SevenNet-0 (machine-learned potential) gives the (100) surface of HfWO4 [Cmmm] (13.5 Å film) a surface energy of 1.1 J m-2.
GGA-PBEsol predicts that Co2PtNi2 [No. 166] has a mean density of states in a window of roughly ±0.2 eV centred on EF of 1.218 states/eV per atom, a spin polarization ratio near the Fermi energy of -72.95 %, a polycrystalline shear modulus in the Voigt-Reuss-Hill approximation of 116.4 GPa, a Young's modulus (Voigt–Reuss–Hill average) of 300.3 GPa, an elastic constant C11 of 436.8 GPa and an elastic constant C12 of 165.9 GPa.
HISS predicts that the (001) surface plane of Sc5TiIn6 [No. 71] (19.9 Å film) has a calculated Eg of 0.0 eV.
TM gives Y2Si2O7 (yttrium disilicate) [No. 96] a directional harmonic mean hole mass ⟨1/mh*⟩⁻¹ of 3.507 mₑ.
PBEsol+SOC predicts that the (10-10) surface plane of UHg2 [No. 191] (4.4 Å film) (remark: doubtful: the reference from which the result counts may be unsound) has a surface energy of 1.1 J m-2.
GGA-PBEsol predicts that S incorporated on the Se sublattice (SSe) in Zr2Si2TeSe [No. 99] (25% S) (remark: doubtful: differences from other cells or methods may come from unequal k-meshes, smearings or other settings) has a mean density of states in a window of roughly ±0.4 eV centred on EF of 0.173 states/eV per atom.
r2SCAN meta-GGA predicts that the (010) surface plane of PtNiGe2 [No. 11] (3.6 Å film) (remark: doubtful) has a mean density of states in a window of roughly ±0.2 eV centred on EF of 0.549 states/eV per atom.
r2SCAN meta-GGA predicts that a neutral N interstitial (N_i) in Ir3InAl2 [No. 123] (24-atom cell) has a mean density of states in a window of roughly ±0.4 eV centred on EF of 0.260 states/eV per atom.